Calculated properties

CRe₃ in R-3m was studied in r2SCAN meta-GGA, where its density equals 19.06 g/cm^3, its energy above the convex hull of competing phases equals 420 meV/atom, its cohesive energy equals 7.20 eV per atom and its DOS at the Fermi level equals 0.77 per eV per atom.

In the lab, O3Y2 (Ia-3) shows a density of 5.033 g/cm³ (theoretical (fully dense) density) and a cohesive energy of 7.257 eV per atom (heats of formation). Within r2SCAN meta-GGA, C-type O₃Y₂ is found to have a density of 5.02 g/cm^3, an energy above the convex hull of competing phases of -550 meV/atom and a cohesive energy of 7.22 eV per atom.